Computed values

At the DFT-LDA level, Pt10In5Ga [P2/m] (remark: doubtful: it includes the strain energy of another functional's geometry) shows an energy of mixing from Pt5Ga3 and Pt5In3 in the Pbam structure of 0.059 meV/atom.